DFT results

InGaNSb [P3m1] by LDA → density of states within about 0.2 eV of the Fermi energy 0.206 states/eV per atom
ordered Sn0.5Ge0.5 [P63mc], (10-10)-oriented surface, 11.2 Å film, hydrogen-capped by PBE+D3 → ionization energy 4.11 eV
rock-salt europium monoxide, (001)-oriented surface, 5.1 Å film by PBE → E_surf 0.49 J m-2
AuBe [P213], (001) surface, 11.6 Å film by PBEsol → density of states within about 0.2 eV of the Fermi energy 0.212 states/eV per atom